wurtzite BeO (P63mc), F on O's site next to interstitial H, in its lowest form at each charge
functional: DFT-HSE06
remark: the pair may not be bound; not checked against measurements
Fermi level above E_V at which the stable charge state changes between +2 and 0, for a hydrostatic volume change of -1.5%: 4.364 eV
Fermi level above E_V at which the stable charge state changes between +2 and 0, for a hydrostatic volume change of +1.5%: 4.358 eV
Fermi level above E_V at which the stable charge state changes between +2 and 0, with -2% biaxial strain in the (001) plane: 4.354 eV
Fermi level above E_V at which the stable charge state changes between +2 and 0, with +2% biaxial strain in the (001) plane: 4.244 eV
(+2/0) charge transition level above the VBM at -1% strain under uniaxial stress along [100], most favorable defect orientation: 4.349 eV
(+2/0) charge transition level above the VBM at +1% strain under uniaxial stress along [100], most favorable defect orientation: 4.332 eV

AlN, Au_Al defect, most favourable atomic arrangement for each defect charge
functional: DFT-HSE06
remark: not checked against measurements
Fermi level above E_V at which the stable charge state changes between 0 and -1, for a hydrostatic volume change of -1.5%: 2.011 eV
Fermi level above E_V at which the stable charge state changes between 0 and -1, for a hydrostatic volume change of +1.5%: 1.970 eV
Fermi level above E_V at which the stable charge state changes between 0 and -1, with +2% biaxial strain in the (001) plane: 1.720 eV
(0/-1) charge transition level above the VBM at -1% strain under uniaxial stress along [100], most favorable defect orientation: 2.071 eV
(0/-1) charge transition level above the VBM at +1% strain under uniaxial stress along [100], most favorable defect orientation: 1.985 eV

zinc-blende Si0.5Ge0.5, v_Si defect, ordered alloy, ground-state structure in each charge state
functional: DFT-HSE06
remark: the spin is unsure; not checked against measurements
Fermi level above E_V at which the stable charge state changes between 0 and -1, for a hydrostatic volume change of -1.5%: 0.536 eV
Fermi level above E_V at which the stable charge state changes between 0 and -1, for a hydrostatic volume change of +1.5%: 0.439 eV
charge transition level ε(0/-1) relative to the VBM at +2% biaxial strain in the (001) plane, most favorable defect orientation: 0.355 eV
(0/-1) charge transition level above the VBM at -1% strain under uniaxial stress along [110], most favorable defect orientation: 0.524 eV
(0/-1) charge transition level above the VBM at +1% strain under uniaxial stress along [110], most favorable defect orientation: 0.455 eV

4H-SiC, W_Si defect, most favourable atomic arrangement for each defect charge
functional: DFT-HSE06
remark: not checked against measurements
Fermi level above E_V at which the stable charge state changes between +1 and 0, for a hydrostatic volume change of -1.5%: 1.709 eV
Fermi level above E_V at which the stable charge state changes between +1 and 0, for a hydrostatic volume change of +1.5%: 1.649 eV
Fermi level above E_V at which the stable charge state changes between +1 and 0, with -2% biaxial strain in the (001) plane: 1.684 eV
Fermi level above E_V at which the stable charge state changes between +1 and 0, with +2% biaxial strain in the (001) plane: 1.514 eV
(+1/0) charge transition level above the VBM at -1% strain under uniaxial stress along [100], most favorable defect orientation: 1.646 eV
(+1/0) charge transition level above the VBM at +1% strain under uniaxial stress along [100], most favorable defect orientation: 1.641 eV

GaN, K_Ga defect, most favourable atomic arrangement for each defect charge
functional: DFT-HSE06
remark: the spin is unsure; not checked against measurements
Fermi level above E_V at which the stable charge state changes between 0 and -1, for a hydrostatic volume change of -1.5%: 1.187 eV
Fermi level above E_V at which the stable charge state changes between 0 and -1, for a hydrostatic volume change of +1.5%: 1.190 eV
Fermi level above E_V at which the stable charge state changes between 0 and -1, with -2% biaxial strain in the (001) plane: 1.144 eV
Fermi level above E_V at which the stable charge state changes between 0 and -1, with +2% biaxial strain in the (001) plane: 1.079 eV
(0/-1) charge transition level above the VBM at -1% strain under uniaxial stress along [100], most favorable defect orientation: 1.140 eV
(0/-1) charge transition level above the VBM at +1% strain under uniaxial stress along [100], most favorable defect orientation: 1.158 eV

theta-Al2O3, Si_Al–H_i center, most favourable atomic arrangement for each defect charge
functional: DFT-HSE06
remark: the pair may not be bound; not checked against measurements
Fermi level above E_V at which the stable charge state changes between +2 and 0, for a hydrostatic volume change of -1.5%: 3.620 eV
Fermi level above E_V at which the stable charge state changes between +2 and 0, for a hydrostatic volume change of +1.5%: 3.625 eV
Fermi level above E_V at which the stable charge state changes between +2 and 0, with -2% biaxial strain in the (001) plane: 3.555 eV
Fermi level above E_V at which the stable charge state changes between +2 and 0, with +2% biaxial strain in the (001) plane: 3.695 eV
ε(+2/0) − E_VBM under [100] uniaxial stress at -1% strain: 3.628 eV
ε(+2/0) − E_VBM under [100] uniaxial stress at +1% strain: 3.617 eV

m-ZrO2, Os_Zr defect, most favourable atomic arrangement for each defect charge
functional: DFT-HSE06
remark: the supercell may bias an open shell's anisotropy; not checked against measurements
Fermi level above E_V at which the stable charge state changes between +1 and 0, for a hydrostatic volume change of -1.5%: 2.775 eV
Fermi level above E_V at which the stable charge state changes between +1 and 0, for a hydrostatic volume change of +1.5%: 2.776 eV
Fermi level above E_V at which the stable charge state changes between +1 and 0, with -2% biaxial strain in the (001) plane: 2.920 eV
Fermi level above E_V at which the stable charge state changes between +1 and 0, with +2% biaxial strain in the (001) plane: 2.693 eV
ε(+1/0) − E_VBM under [100] uniaxial stress at -1% strain: 2.798 eV
ε(+1/0) − E_VBM under [100] uniaxial stress at +1% strain: 2.736 eV

cubic Y2O3 (Ia-3), Ni on Y's site, in its lowest form at each charge
functional: DFT-HSE06
remark: the supercell may bias an open shell's anisotropy; not checked against measurements
Fermi level above E_V at which the stable charge state changes between +1 and 0, for a hydrostatic volume change of -1.5%: 1.164 eV
Fermi level above E_V at which the stable charge state changes between +1 and 0, for a hydrostatic volume change of +1.5%: 0.999 eV
charge transition level ε(+1/0) relative to the VBM at -2% biaxial strain in the (001) plane, most favorable defect orientation: 1.103 eV
charge transition level ε(+1/0) relative to the VBM at +2% biaxial strain in the (001) plane, most favorable defect orientation: 0.800 eV
(+1/0) charge transition level above the VBM at -1% strain under uniaxial stress along [110], most favorable defect orientation: 1.049 eV
(+1/0) charge transition level above the VBM at +1% strain under uniaxial stress along [110], most favorable defect orientation: 1.025 eV

alpha-quartz GeO2 (P3121), Al on Ge's site, in its lowest form at each charge
functional: DFT-HSE06
remark: the supercell may bias an open shell's anisotropy; not checked against measurements
Fermi level above E_V at which the stable charge state changes between 0 and -1, for a hydrostatic volume change of -1.5%: 1.461 eV
Fermi level above E_V at which the stable charge state changes between 0 and -1, for a hydrostatic volume change of +1.5%: 1.456 eV
Fermi level above E_V at which the stable charge state changes between 0 and -1, with -2% biaxial strain in the (001) plane: 1.450 eV
Fermi level above E_V at which the stable charge state changes between 0 and -1, with +2% biaxial strain in the (001) plane: 1.442 eV
(0/-1) charge transition level above the VBM at -1% strain under uniaxial stress along [100], most favorable defect orientation: 1.464 eV
(0/-1) charge transition level above the VBM at +1% strain under uniaxial stress along [100], most favorable defect orientation: 1.458 eV

c-BAs, v_B defect, most favourable atomic arrangement for each defect charge
functional: DFT-HSE06
remark: the spin is unsure; not checked against measurements
Fermi level above E_V at which the stable charge state changes between 0 and -1, for a hydrostatic volume change of -1.5%: 0.718 eV
Fermi level above E_V at which the stable charge state changes between 0 and -1, for a hydrostatic volume change of +1.5%: 0.754 eV
charge transition level ε(0/-1) relative to the VBM at -2% biaxial strain in the (001) plane, most favorable defect orientation: 0.385 eV
charge transition level ε(0/-1) relative to the VBM at +2% biaxial strain in the (001) plane, most favorable defect orientation: 0.499 eV
(0/-1) charge transition level above the VBM at -1% strain under uniaxial stress along [110], most favorable defect orientation: 0.608 eV
(0/-1) charge transition level above the VBM at +1% strain under uniaxial stress along [110], most favorable defect orientation: 0.660 eV

Si, As_Si–Cl_i center, most favourable atomic arrangement for each defect charge
functional: DFT-HSE06
remark: the pair may not be bound
Fermi level above E_V at which the stable charge state changes between +2 and 0, for a hydrostatic volume change of -1.5%: 0.436 eV
Fermi level above E_V at which the stable charge state changes between +2 and 0, for a hydrostatic volume change of +1.5%: 0.456 eV
charge transition level ε(+2/0) relative to the VBM at +2% biaxial strain in the (001) plane, most favorable defect orientation: 0.277 eV
(+2/0) charge transition level above the VBM at -1% strain under uniaxial stress along [110], most favorable defect orientation: 0.361 eV
(+2/0) charge transition level above the VBM at +1% strain under uniaxial stress along [110], most favorable defect orientation: 0.396 eV

GaAs, B_Ga–H_i center, most favourable atomic arrangement for each defect charge
functional: DFT-HSE06
Fermi level above E_V at which the stable charge state changes between +1 and 0, for a hydrostatic volume change of -1.5%: 0.436 eV
Fermi level above E_V at which the stable charge state changes between +1 and 0, for a hydrostatic volume change of +1.5%: 0.404 eV
charge transition level ε(+1/0) relative to the VBM at -2% biaxial strain in the (001) plane, most favorable defect orientation: 0.385 eV
charge transition level ε(+1/0) relative to the VBM at +2% biaxial strain in the (001) plane, most favorable defect orientation: 0.299 eV
(+1/0) charge transition level above the VBM at -1% strain under uniaxial stress along [110], most favorable defect orientation: 0.342 eV
(+1/0) charge transition level above the VBM at +1% strain under uniaxial stress along [110], most favorable defect orientation: 0.375 eV

alpha-quartz SiO2, Mg_Si–v_O center, most favourable atomic arrangement for each defect charge
functional: DFT-HSE06
remark: the supercell may bias an open shell's anisotropy; its two charges lie on unlike sites or axes; not checked against measurements
Fermi level above E_V at which the stable charge state changes between -1 and -2, for a hydrostatic volume change of -1.5%: 5.264 eV
Fermi level above E_V at which the stable charge state changes between -1 and -2, for a hydrostatic volume change of +1.5%: 5.292 eV
Fermi level above E_V at which the stable charge state changes between -1 and -2, with -2% biaxial strain in the (001) plane: 5.217 eV
Fermi level above E_V at which the stable charge state changes between -1 and -2, with +2% biaxial strain in the (001) plane: 5.332 eV
(-1/-2) charge transition level above the VBM at -1% strain under uniaxial stress along [100], most favorable defect orientation: 5.285 eV
(-1/-2) charge transition level above the VBM at +1% strain under uniaxial stress along [100], most favorable defect orientation: 5.287 eV

m-HfO2, Ti_Hf–F_i center, most favourable atomic arrangement for each defect charge
functional: DFT-HSE06
remark: the supercell may bias an open shell's anisotropy; not checked against measurements
Fermi level above E_V at which the stable charge state changes between -1 and -2, for a hydrostatic volume change of -1.5%: 4.012 eV
Fermi level above E_V at which the stable charge state changes between -1 and -2, for a hydrostatic volume change of +1.5%: 3.868 eV
Fermi level above E_V at which the stable charge state changes between -1 and -2, with -2% biaxial strain in the (001) plane: 4.144 eV
ε(-1/-2) − E_VBM under [100] uniaxial stress at -1% strain: 3.996 eV
ε(-1/-2) − E_VBM under [100] uniaxial stress at +1% strain: 3.862 eV

HfSiO4 (I41/amd), Ge on Hf's site, in its lowest form at each charge
functional: DFT-HSE06
remark: the supercell may bias an open shell's anisotropy; not checked against measurements
Fermi level above E_V at which the stable charge state changes between +1 and 0, for a hydrostatic volume change of -1.5%: 0.492 eV
Fermi level above E_V at which the stable charge state changes between +1 and 0, for a hydrostatic volume change of +1.5%: 0.547 eV
Fermi level above E_V at which the stable charge state changes between +1 and 0, with -2% biaxial strain in the (001) plane: 0.489 eV
Fermi level above E_V at which the stable charge state changes between +1 and 0, with +2% biaxial strain in the (001) plane: 0.535 eV
(+1/0) charge transition level above the VBM at -1% strain under uniaxial stress along [100], most favorable defect orientation: 0.518 eV
(+1/0) charge transition level above the VBM at +1% strain under uniaxial stress along [100], most favorable defect orientation: 0.533 eV

rutile SnO2 (P4_2/mnm), F_O–N_O center, most favourable atomic arrangement for each defect charge
functional: DFT-HSE06
remark: the supercell may bias an open shell's anisotropy; not checked against measurements
Fermi level above E_V at which the stable charge state changes between +1 and 0, for a hydrostatic volume change of -1.5%: 1.897 eV
Fermi level above E_V at which the stable charge state changes between +1 and 0, for a hydrostatic volume change of +1.5%: 1.901 eV
Fermi level above E_V at which the stable charge state changes between +1 and 0, with -2% biaxial strain in the (001) plane: 1.917 eV
Fermi level above E_V at which the stable charge state changes between +1 and 0, with +2% biaxial strain in the (001) plane: 1.883 eV
ε(+1/0) − E_VBM under [100] uniaxial stress at -1% strain: 1.904 eV
ε(+1/0) − E_VBM under [100] uniaxial stress at +1% strain: 1.900 eV